Computed values

| Crystal | Space group | Case | measured | Theory | Index of refraction n(λ → ∞) at the independent-particle level | IPA birefringence Δn(0) in the static limit |
|---|---|---|---|---|---|---|
| FeO (iron(II) oxide) | C2/c | gap: own, wavelength: 633, thickness: 200 | FeO (cubic, Fm-3m): refractive index = 2.32 (at 589 nm, 298 K) | r2SCAN+U with independent particles and r2SCAN+U's gap, at long wavelengths | 2.23 | 0.056 |
| orthorhombic bismuth metasilicate | Cmc21 | gap: HSE06, wavelength: 248, thickness: 500 | - | r2SCAN with independent particles and HSE06's gap, at long wavelengths | 2.11 | 0.068 |
| inverse spinel nickel ferrite | Imma | gap: HSE06, wavelength: 589, thickness: 50 | NiFe2O4 (trevorite, Fd-3m): refractive index = 2.3 (at 589 nm) | r2SCAN+U with independent particles and HSE06's gap, at long wavelengths | 2.26 | 0.070 |
| ilmenite-type zinc metatitanate | - | gap: own, wavelength: 589, thickness: 500 | - | r2SCAN with independent particles and r2SCANh's gap, at long wavelengths | 2.23 | 0.153 |
| Al2GeSe | I-42d | gap: HSE06, wavelength: 589, thickness: 500 | - | r2SCAN+rVV10 with independent particles and HSE06's gap, at long wavelengths | 3.00 | 0.045 |
| Li3YS3 | R-3 | gap: G0W0, wavelength: 193, thickness: 500 | - | r2SCAN with independent particles and G0W0's gap, at long wavelengths | 2.02 | 0.018 |
| LiCdBO3 (lithium cadmium borate) | P-1 | gap: HSE06, wavelength: 589, thickness: 500 | - | r2SCAN with independent particles and HSE06's gap, at long wavelengths | 1.728 | 0.074 |